r2SCAN+rVV10, against HSE06's band edges predicts that interstitial Cl in Zn2Sn2SbP3 (C2) has a donor energy level below the bottom of the conduction band of 0.42 eV, a defect acceptor level above the valence band edge of 1.04 eV and an energy separation between the deepest defect level and the nearest band edge of 0.42 eV.
r²SCAN gives Pa$_{15}$SbN$_{16}$ (Im$\bar{3}$m, cubic) a density ρ of 12.91 g/cm^3, a ΔE vs. competing phases of 197 meV atom⁻¹, a cohesion energy of 7.02 eV per atom and a DOS at the Fermi level of 0.63 per eV per atom.
r²SCAN gives Nb$_{12}$GaAl$_{3}$ (Pmmm, orthorhombic) a surface energy γ of the lowest-energy face in its most stable termination of 2.02 J m⁻² and a WF of the most easily formed facet in its most stable termination of 4.24 eV.
band alignment in G0W0 (on r2SCAN's bands) gives a (010) slab of CsBiCdTe$_{3}$ (Cmcm, orthorhombic) a quasiparticle ionisation energy (IE) from G_0W_0 of 3.80 eV and an E$_{vac}$ − E$_{CBM}$ (G0W0, most stable face) of 2.28 eV.
PBEsol predicts that HfIr$_{2}$ (Cmmm, orthorhombic) has an enthalpy of formation of -0.84 eV per atom.
r²SCAN gives Lu6WO12 (R-3) an enthalpy of formation of -3.60 eV per atom.
r²SCAN gives Hf$_{7}$IrO$_{16}$ (P1, triclinic) (remark: the magnetic order is undecided) a largest atomic magnetic moment of 0.48 Bohr magnetons, a magnetic polarization J of 0.04 T and an energy of the lowest non-ferromagnetic order relative to the ferromagnetic state of 0.0 meV per magnetic atom.
r²SCAN predicts that In at infinite dilution in Ti$_{4}$AgC$_{3}$ (P6$_{3}$/mmc, hexagonal) has an E$_{sol}$(In) of -0.99 eV, an enthalpy of solution of In at saturation of -0.18 eV and an In solute misfit volume ΔV of 2.8 Å3.
r²SCAN gives Ta$_{2}$W$_{5}$Mo$_{5}$ (C2/m, monoclinic) a ΔE vs. competing phases of 6 meV atom⁻¹, a cohesion energy of 7.09 eV per atom and a DOS at the Fermi level of 0.41 per eV per atom.
r²SCAN gives UCoNi (Imma, orthorhombic) a B$_{0}$ of 146 GPa.
r²SCAN gives a (10$\bar{1}$4) slab of NaCd$_{4}$As$_{3}$ (R$\bar{3}$m, rhombohedral) a surface energy σ of 0.37 J m⁻².
r2SCANh predicts that Ca$_{35}$WN$_{12}$Te$_{18}$ (P1, triclinic) has a density ρ of 4.09 g/cm^3 and a ΔE vs. competing phases of 76 meV atom⁻¹.
r2SCAN+rVV10 gives YPtCu (Cmcm, orthorhombic) a density ρ of 10.44 g/cm^3, a ΔE vs. competing phases of 43 meV atom⁻¹, a cohesion energy of 5.69 eV per atom and a DOS at the Fermi level of 0.45 per eV per atom.
r2SCAN+rVV10 gives Cs2HgSiTe4 (I-42m) a V/N of 37.5 Å³ per atom.
r2SCAN+rVV10 gives Sc$_{4}$Sb$_{2}$O (I4/mmm, tetragonal) a density ρ of 5.27 g/cm^3, a ΔE vs. competing phases of 85 meV atom⁻¹, a cohesion energy of 5.22 eV per atom and a DOS at the Fermi level of 0.54 per eV per atom.
r2SCAN+D4 predicts that a (20$\bar{1}$) slab of Ta$_{2}$NbTe$_{6}$ (C2/m, monoclinic) has a surface energy σ of 0.18 J m⁻².